Task: estimate the MACE-MPA-0 (machine-learned potential) result for Au2ZnSiS2Se2 in C2 (remark: without LO-TO splitting).
Answer: highest-frequency Γ mode without LO–TO splitting 398 cm-1